PBEsol predicts that tetragonal FeRuCuAl₃ in I4/mmm has an energy of formation of -0.43 eV/atom.

PET-MAD-S 1.6 (machine-learned potential) predicts that trigonal VNb₃C₂P₂ in P3m1 has an energy of formation of -0.87 eV/atom.

HSE06 predicts that TiSnPt2Se8 in P2/m (remark: doubtful: it includes the strain energy of another functional's geometry) has an energy of formation of -0.62 eV/atom.

r2SCAN gives orthorhombic Mo₃Ge₂Si₄ in C222 an energy of formation of -0.29 eV/atom.

PET-OMat-S (machine-learned potential) gives tetragonal Na₂LiTaS₄ in P4̄2m an energy of formation of -1.16 eV/atom.

RPA@r2SCAN gives rhombohedral thallium antimony telluride (TlSbTe₂) in R3m an energy of formation of -0.21 eV/atom.

r2SCAN+SOC predicts that orthorhombic ordered Ta₀.₄Nb₀.₆ in Fmmm has an energy of formation of 0.00 eV/atom.

WC predicts that ZrTi2Ag3Zn3In3 in Cmm2 (remark: doubtful: it includes the strain energy of another functional's geometry) has an energy of formation of -0.16 eV/atom.

LDA predicts that hexagonal CsYTe₂ in P6₃/mmc has an energy of formation of -1.44 eV/atom.

LDA predicts that orthorhombic ordered Zn₀.₇₅Hg₀.₂₅S₀.₇₅Te₀.₂₅ in Pmm2 has an energy of formation of -0.59 eV/atom.

BEEF-vdW gives monoclinic Y₅Si₂O₁₂ in C2/m (remark: doubtful: it includes the strain energy of another functional's geometry) an energy of formation of -3.27 eV/atom.

SCAN predicts that monoclinic Cd₆S₃Se₂Te in C2/m (remark: doubtful: it includes the strain energy of another functional's geometry) has an energy of formation of -0.56 eV/atom.

r2SCAN predicts that W3Mo2Ru in P4/mmm has an energy of formation of 0.12 eV/atom.

PBEsol gives hexagonal ScCd₂ in P6/mmm an energy of formation of -0.29 eV/atom.

SCAN+rVV10 predicts that trigonal TaReS₃Se in P3m1 has an energy of formation of -0.67 eV/atom.

r2SCAN predicts that SrLaAuIn in F-43m has an energy of formation of -0.65 eV/atom.

HSE06 predicts that tetragonal ScZrNi₂ in P4/mmm has an energy of formation of -0.41 eV/atom.

HSE06 gives KAuS3 in C2/c an energy of formation of -0.50 eV/atom.

rVV10 predicts that trigonal HfZr₂S₂Se₄ in P3m1 has an energy of formation of -1.43 eV/atom.

PBEsol predicts that monoclinic Sc₆InGa₂S₃ in C2/m has an energy of formation of -1.27 eV/atom.

HSE06 gives cubic KPN₂ in Fd3̄m an energy of formation of -0.55 eV/atom.

PBEsol predicts that rhombohedral ordered Sc₀.₅In₀.₂₅Al₀.₂₅N in R3̄m has an energy of formation of -1.26 eV/atom.

WC gives trigonal SrMg₂SbBi in P3m1 an energy of formation of -0.73 eV/atom.

PBEsol+D3(BJ) predicts that orthorhombic Tl₃In₂P₃S₃ in Pmm2 (remark: doubtful: it includes the strain energy of another functional's geometry) has an energy of formation of -0.08 eV/atom.